First-principles data

Hf3SiO8 (No. 65), (010) surface plane, 9.9 Å thick layer | DFT-PBE | electron affinity (EA) 4.90 eV
InGaAlSb3 (No. 44), (100) surface plane, 8.9 Å thick layer | DFT-PBEsol | electron affinity (EA) 4.02 eV
GeSiO4 (P2/c), (001) surface, 4.7 Å film | HSE06@PBE | electron affinity (EA) 3.21 eV
K2PtC2 (P-3m1), (11-20) surface, 12.7 Å film | HSE06@PBE | electron affinity (EA) 2.09 eV